{"formula": "monoclinic HfO2", "sg": "P21/c", "case": "interstitial C, net spin 1 μB at charge +3 and 0 μB at charge +2, in a metastable form at charge +3", "xc": "DD-r²SCAN", "remark": "one charge is never the lowest (negative U)", "charge-state transition level (3+/2+) referenced to the VBM [eV]": 1.29, "charge-state transition level (3+/2+) under the CBM [eV]": 5.29}
{"formula": "interstitial O in amorphous In-Ga-Zn oxide (In:Ga:Zn = 1:1:2)", "case": "at a site where it rests at charge 0 as a peroxide ion, with O bonded to Zn at 1.96 Å, In at 2.16 Å, and O bonded to Zn at 2.00 Å, Zn at 2.25 Å", "xc": "r2SCAN", "remark": "a learned potential made the glass; not checked against measurements, and a related check on crystals missed; one site in one model", "charge-state transition level (0/2−) referenced to the VBM [eV]": 0.78}
{"formula": "disilicon dinitride oxide (Si2ON2)", "sg": "Cmc21, orthorhombic", "case": "copper interstitial (Cu_i)", "xc": "G0W0 from r²SCAN + r²SCAN relaxation energies", "remark": "a lower state may be missing; less sure for a partly filled d or f shell; the carriers may be the host's own; the host's gap may be too narrow; not converged with the cell's size; not checked against measurements", "charge-state transition level (1+/1−) referenced to the VBM [eV]": 5.29}
{"formula": "extra S atom at an interstitial site inside free-standing Janus monolayer WSSe in the 2H phase", "xc": "dielectric-dependent range-separated hybrid r²SCAN", "remark": "the same atoms are lower as another defect; such values missed their lab check", "charge-state transition level (2+/1+) referenced to the VBM [eV]": -0.15, "charge-state transition level (2+/1+) under the CBM [eV]": 2.91, "CTL (+2/+1) w.r.t. vacuum [eV]": -6.26, "charge-state transition level (1+/0) referenced to the VBM [eV]": 0.73, "charge-state transition level (1+/0) under the CBM [eV]": 2.04, "CTL (+1/0) w.r.t. vacuum [eV]": -5.39}
{"formula": "3R-MoS2", "sg": "R3m", "case": "F on S's site, on the 3a site with 3 Mo neighbours at a mean 2.40 Å", "xc": "G0W0 from r²SCAN + r²SCAN+rVV10 relaxation energies", "remark": "a charge may not be stable; not converged with the cell's size; not checked against measurements", "charge-state transition level (0/1−) referenced to the VBM [eV]": 1.23}
{"formula": "4H-SiC", "sg": "P63mc", "case": "interstitial Mo, in its lowest form at each charge", "xc": "r2SCAN", "remark": "the spin is unsure; not checked against measurements", "charge-state transition level (2+/1+) referenced to the VBM [eV]": 0.48, "d(ET − EV)/dp, +2/+1 level [meV/GPa]": 0, "pressure coefficient of EC − ε(+2/+1) [meV/GPa]": 2}
{"formula": "tritantalum pentanitride (Ta3N5)", "sg": "Cmcm, orthorhombic", "case": "cobalt interstitial (Co_i)", "xc": "r²SCAN with HSE06 band edges", "remark": "a lower state may be missing; less sure for a partly filled d or f shell", "charge-state transition level (2+/1+) referenced to the VBM [eV]": 1.09, "charge-state transition level (2+/1+) under the CBM [eV]": 1.18, "charge-state transition level (1+/0) referenced to the VBM [eV]": 2.16, "charge-state transition level (1+/0) under the CBM [eV]": 0.11}
{"formula": "diamond cubic elemental silicon", "case": "substitutional chromium (CrSi), most favourable atomic arrangement for each defect charge", "xc": "DD-r²SCAN", "charge-state transition level (0/1−) referenced to the VBM [eV]": 0.92, "d(ET − EV)/dp, 0/-1 level [meV/GPa]": -3, "pressure coefficient of EC − ε(0/-1) [meV/GPa]": -14}
{"formula": "C_Se/V_Se complex (vacancy on the opposite side of the layer) in free-standing monolayer 2H-WSe2", "xc": "r²SCAN+rVV10", "remark": "such values missed their lab check", "charge-state transition level (1+/0) referenced to the VBM [eV]": -0.28, "charge-state transition level (1+/0) under the CBM [eV]": 1.98, "CTL (+1/0) w.r.t. vacuum [eV]": -5.63, "charge-state transition level (0/1−) referenced to the VBM [eV]": 1.47, "charge-state transition level (0/1−) under the CBM [eV]": 0.24, "CTL (0/-1) w.r.t. vacuum [eV]": -3.88}
{"formula": "adsorbed hydrogen atom on freestanding single-layer arsenene (β phase)", "xc": "r²SCAN+rVV10", "remark": "such values missed their lab check", "charge-state transition level (1+/0) referenced to the VBM [eV]": 0.67, "charge-state transition level (1+/0) under the CBM [eV]": 1.25, "CTL (+1/0) w.r.t. vacuum [eV]": -4.99, "charge-state transition level (0/1−) referenced to the VBM [eV]": 1.51, "charge-state transition level (0/1−) under the CBM [eV]": 0.41, "CTL (0/-1) w.r.t. vacuum [eV]": -4.16}
{"formula": "bixbyite In2O3", "sg": "Ia-3", "case": "interstitial Au", "xc": "HSE06", "remark": "a lower state may be missing; spin-orbit coupling matters here, and is left out; less sure for a partly filled d or f shell; a charge may not be stable; the carriers may be the host's own; the host's gap may be too narrow; this method missed its lab check", "charge-state transition level (4+/3+) referenced to the VBM [eV]": 0.23, "charge-state transition level (4+/3+) under the CBM [eV]": 2.37}
{"formula": "Ga replacing one Sn atom in isolated 1L puckered SnS", "xc": "r²SCAN+rVV10+SOC", "remark": "one charge is never the lowest in HSE06 (negative U); such values missed their lab check", "charge-state transition level (1+/0) referenced to the VBM [eV]": 0.96, "charge-state transition level (1+/0) under the CBM [eV]": 0.83, "CTL (+1/0) w.r.t. vacuum [eV]": -4.00, "charge-state transition level (0/1−) referenced to the VBM [eV]": 1.02, "charge-state transition level (0/1−) under the CBM [eV]": 0.77, "CTL (0/-1) w.r.t. vacuum [eV]": -3.95}
{"formula": "C on B's site beside C on N's site in free-standing monolayer h-BN", "xc": "HSE06", "remark": "such values missed their lab check", "charge-state transition level (1+/0) referenced to the VBM [eV]": -0.03, "CTL (+1/0) w.r.t. vacuum [eV]": -6.60}
{"formula": "C adatom on a freestanding InSe monolayer", "xc": "HSE06", "remark": "the same atoms are lower as another defect; such values missed their lab check", "charge-state transition level (1+/0) referenced to the VBM [eV]": 0.65, "charge-state transition level (1+/0) under the CBM [eV]": 1.61, "CTL (+1/0) w.r.t. vacuum [eV]": -5.78, "charge-state transition level (0/1−) referenced to the VBM [eV]": 1.85, "charge-state transition level (0/1−) under the CBM [eV]": 0.42, "CTL (0/-1) w.r.t. vacuum [eV]": -4.58}
{"formula": "zincblende cadmium monosulfide", "sg": "F-43m, cubic", "case": "germanium substitutional on sulfur (GeS)", "xc": "r²SCAN with HSE06 band edges", "remark": "a charge may not be stable", "charge-state transition level (2+/1+) referenced to the VBM [eV]": 0.87, "charge-state transition level (2+/1+) under the CBM [eV]": 1.24, "charge-state transition level (1+/0) referenced to the VBM [eV]": 0.97, "charge-state transition level (1+/0) under the CBM [eV]": 1.14}
{"formula": "β-trisilicon tetranitride", "case": "bismuth substitutional on silicon (BiSi), total magnetic moment 1 μB for q = 0 and 0 μB for q = -1, metastable configuration at q = 0", "xc": "HISS", "remark": "it has rearranged away from the named sites; one charge is never the lowest (negative U); this method missed its lab check", "charge-state transition level (0/1−) referenced to the VBM [eV]": 2.28, "charge-state transition level (0/1−) under the CBM [eV]": 4.34}
{"formula": "substitutional Nb on the Mo site in freestanding 2H-MoTe2 monolayer", "xc": "rev-vdW-DF2", "remark": "such values missed their lab check", "charge-state transition level (0/1−) referenced to the VBM [eV]": 0.34, "charge-state transition level (0/1−) under the CBM [eV]": 0.77, "CTL (0/-1) w.r.t. vacuum [eV]": -4.74}
{"formula": "indium gallium zinc oxide (InGaZnO4)", "sg": "P2/m, monoclinic", "case": "nitrogen-vacancy pair (NO–VO), no cation disorder, O site with first shell of 2 Ga + 2 Zn at mean distance 1.99 Å and O site with first shell of 2 Ga + 2 Zn at mean distance 2.03 Å, net spin moment 1 μB in charge state 0 and 0 μB in charge state -1", "xc": "HSE06", "remark": "one charge is never the lowest (negative U)", "charge-state transition level (0/1−) referenced to the VBM [eV]": 2.79, "charge-state transition level (0/1−) under the CBM [eV]": 0.23}
{"formula": "hafnon (hafnium(IV) silicate)", "case": "tin substitutional on hafnium (SnHf), most favourable atomic arrangement for each defect charge", "xc": "HSEsol", "remark": "not checked against measurements", "charge-state transition level (1+/0) referenced to the VBM [eV]": 0.01, "d(ET − EV)/dp, +1/0 level [meV/GPa]": -7, "pressure coefficient of EC − ε(+1/0) [meV/GPa]": 29}
{"formula": "Mo on Hf's site in free-standing monolayer 1T-HfSe2", "xc": "r²SCAN+rVV10", "remark": "a shallow level, mostly set by the cell's size; depends on the cell's size; such values missed their lab check", "charge-state transition level (0/1−) referenced to the VBM [eV]": 0.17, "charge-state transition level (0/1−) under the CBM [eV]": 0.78, "CTL (0/-1) w.r.t. vacuum [eV]": -5.73}
{"formula": "GeSi3", "sg": "P-4m2, tetragonal", "case": "iodine substitutional on germanium (IGe), chemically ordered alloy", "xc": "DD-RSH-CAM", "remark": "a charge may not be stable; this method missed its lab check", "charge-state transition level (2+/1+) referenced to the VBM [eV]": 0.21, "charge-state transition level (2+/1+) under the CBM [eV]": 0.68}
{"formula": "single Ni adatom on a freestanding 1T-ZrS2 monolayer", "xc": "rev-vdW-DF2", "remark": "its spin or shape changed in this method; such values missed their lab check", "charge-state transition level (2+/1+) referenced to the VBM [eV]": -0.25, "charge-state transition level (2+/1+) under the CBM [eV]": 1.39, "CTL (+2/+1) w.r.t. vacuum [eV]": -6.85}
{"formula": "β-gallium sesquioxide", "case": "germanium substitutional on gallium (GeGa), 4i site, CN = 4 (O), mean d = 1.85 Å", "xc": "r²SCAN with HSE06 band edges + a hydrogenic model with r²SCAN's band mass", "remark": "the host's gap may be too narrow; this method missed its lab check", "charge-state transition level (1+/0) referenced to the VBM [eV]": 4.17, "charge-state transition level (1+/0) under the CBM [eV]": 0.03, "lab value": "Ga2O3 (β, C2/m): defect level below the conduction band 17.5 meV, or 0.0175 eV (for Ge, donor), defect level below the conduction band 30 meV, or 0.03 eV (for Ge, donor, low donor concentration limit, approximate, temperature-dependent Hall effect)"}
{"formula": "zinc-blende GaP", "sg": "F-43m", "case": "Au on Ga's site, net spin 1 μB at charge -1 and 0 μB at charge -2", "xc": "DD-r²SCAN", "charge-state transition level (1−/2−) referenced to the VBM [eV]": 1.07, "charge-state transition level (1−/2−) under the CBM [eV]": 1.28}